Computed values

| compound | theory | remark | adsorption energy relative to the free atom (negative = bound) [eV] |
|---|---|---|---|
| a single Mo adatom on Cu(100) | RPBE | the same calculation in r2SCAN+rVV10 missed its lab check on metal adatoms | -2.176 |
| single Cu adatom on a clean TiN(111) slab terminated by Ti | rev-vdW-DF2 | the same calculation in r2SCAN+rVV10 missed its lab check on metal adatoms; the program warned about an electronic state | -3.582 |
| individual aluminum atom adsorbed on Si(111) whose outermost atoms are each terminated by one hydrogen atom | PBEsol | the same calculation in r2SCAN+rVV10 missed its lab check on metal adatoms; the adatom is only metastable, as it can react with the surface | -1.370 |
| single Cu adatom on one layer of pseudomorphic Ag on Mo(110) | r2SCAN+rVV10 | this method missed its lab check on metal adatoms; the clean slab's structure differs between functionals; the added element's arrangement is assumed | -3.013 |
| a single Mo adatom on Ir(111) | RPBE | the same calculation in r2SCAN+rVV10 missed its lab check on metal adatoms | -4.587 |
| a single Co adatom on bare α-quartz SiO2(0001), closed by siloxane bridges | r2SCAN+rVV10 | this method missed its lab check on metal adatoms | -0.339 |
| a single Au adatom on Al(111) | RPBE | the same calculation in r2SCAN+rVV10 missed its lab check on metal adatoms | -2.879 |
| a single Mo adatom on bare NiSi(010), in the setting Pnma, whose b is the shortest axis | rev-vdW-DF2 | the same calculation in r2SCAN+rVV10 missed its lab check on metal adatoms; the thin slab distorts; the surface is metastable, as it has a lower form | -5.949 |